Simulation summary

Crystal; Symmetry; Case; Method; Remark; Result
freestanding (010)-oriented antipolar Pbca HfO2 thin film with a thickness of 6 cation layers; -; 10.0 × 5.2 × 5.0 Å cell setting, bare surfaces, lateral lattice parameters relaxed, areas from the unrelaxed slab; LDA on r²SCAN+rVV10 geometries; not checked against measurements; "E_surf (mean of both faces) 2.05 J/m²; relative energy with the bulk monoclinic (P21/c) phase set to zero 564.2 meV per cation; relative energy of the parent bulk polymorph, referenced to bulk monoclinic P21/c 28.9 meV per cation; abs(E_vac(top face) − E_vac(bottom face)) 0.00 eV"
Cu3Al; Pmmn; interstitial Cu, with the a axis shorter than b; GGA-PBEsol; the same calculation in r2SCAN missed its lab check on diffusion in compounds; "migration energy along a 0.09 eV; sum of defect formation energy and migration barrier along a, stoichiometric crystal at 300 °C 3.32 eV; activation energy for migration along [010] 0.05 eV; total diffusion barrier along the b axis including defect formation, at stoichiometry and 300 °C 3.27 eV; migration energy along the c axis 0.20 eV; c-axis diffusion activation energy Q, E_f + Em, stoichiometric composition at 300 °C 3.43 eV"
amorphous mixed oxide of indium, gallium and zinc in the atomic proportions 2:1:1; -; In atom (bonded to 4 O at 2.01 to 2.12 Å), melt-quench model no. 7, without defects; HSE06 on r²SCAN geometries; "such values missed their lab check, which had only other elements; a learned potential made the glass"; C_Q(¹¹⁵In) -277 MHz
boron–lutetium neutral-atom pair in isolation; -; pair energy minus the sum of the isolated-atom energies, lowest state found; scalar-relativistic r²SCAN; not checked against measurements; "pair interaction energy at an interatomic distance of 0.45 Å 761.1 eV; pair interaction energy at an interatomic distance of 0.5 Å 552.4 eV; pair interaction energy at an interatomic distance of 0.6 Å 309.3 eV; pair interaction energy at an interatomic distance of 0.7 Å 181.8 eV; pair interaction energy at an interatomic distance of 0.8 Å 108.1 eV; pair interaction energy at an interatomic distance of 0.9 Å 64.26 eV"
initially bare Si0.5Ge0.5(100), with buckled dimers (p(2×2)), after adsorbing 13.1 F per nm²; -; reaction F(g) → F(surface), surface area of 1.23 nm² per cell; HSE06//r²SCAN+rVV10; "r2SCAN+rVV10 missed its lab check on metals; a rebuilt layer, which a real surface needn't reach; one random arrangement of the alloy"; mean differential reaction energy over the range from zero to this coverage -5.04 eV
p(2×2)-O/Ir(111) (0.25 ML, fcc hollow); -; "surface O atom (bonded to Ir, and to Ta of the adsorbate; 0.7 Å above the adsorbate-free surface's top heavy atom) beside intact adsorbed TaCl5, at a coverage of 0.98/nm²"; r²SCAN+rVV10; "at best metastable, as a reacted form is lower; a bond of the surface opens"; "r(O-Ir) 1.97 Å; O–Ta(ads) bond length 1.82 Å"
t-ZrO2:Mg (P42/nmc) with 3.12% Mg on the cation sublattice and 1.56% charge-compensating V_O on the O sublattice; -; zero pressure, one Zr31MgO63 SQS; GGA-PBEsol; not checked against measurements; average high-frequency dielectric constant ε∞ 5.50
the gas-phase reaction SnMe2(OH)2 → SnMe2(OH) + OH; -; -; PBE0-D3(BJ); -; "Sn-O internuclear distance to the outgoing ligand in the undissociated reactant 1.976 Å; overall Wiberg-Mayer bond order between the leaving ligand and the rest of the complex 0.72; relaxed force constant of the cleaved bond, before cleavage 310 N/m; sum of Bader atomic charges over the leaving ligand in the reactant -0.67 e; De to unrelaxed fragments 405 kJ mol⁻¹"
1T-PtSe2-monolayer-supported Mo4 cluster; -; unreacted adsorbed state; r²SCAN+rVV10; "this method missed its lab check; rests on an intact structure that is metastable against reacting with the surface; the heaped form may be barely stable, or a saddle; the flat form isn't level"; energy of the heaped or upright form less the flat-lying form -0.19 eV
gas-phase AlF3 + SiCl4 ligand-exchange product complex before dissociation into AlClF2 and SiCl3F; -; spin singlet; ωB97X-D3(BJ); -; "entropy relative to the separated reactants at 298 K and 1 bar -133.1 J/(mol K); Hirshfeld charge of the first reactant fragment -0.13 e"
amorphous In-Ga-Zn oxide (In:Ga:Zn = 3:1:2); -; "Zn atom (bonded to 5 O; 3.50 Å from the defect) at an O vacancy holding one H (charge -1; as H on metal; the missing O was bonded to 2 In and 1 Ga; nearest metals In at 2.0 Å, In at 2.3 Å, Ga at 2.4 Å, Ga at 3.0 Å and Zn at 3.5 Å)"; HSE06 on r²SCAN geometries; "such values missed their lab check; a learned potential made the glass; metals trap two of the electrons, and in HSE06 such forms are almost never as stable as charge +1"; nuclear quadrupole coupling constant C_Q of ⁶⁷Zn 18.2 MHz
A-type La2O3; -; (V_O + V_O) complex, charge -3, spin 3/2, on the O site with 4 La at a mean 2.39 Å and the O site with 4 La at a mean 2.39 Å, about C2h symmetry, nucleus: O with 4 La at 2.35 to 2.45 Å, 4.59 Å from the atom with the most spin, mean of 2 alike; HSE06 hybrid DFT; the ground state is unsure; "¹⁷O principal hyperfine coupling constant (smallest in magnitude) 0.07 MHz; ¹⁷O principal hyperfine coupling constant (middle by magnitude) 0.10 MHz; largest-magnitude principal value of the ¹⁷O hyperfine tensor -2.44 MHz; core-polarisation term of the isotropic ¹⁷O HFCC 0.66 MHz"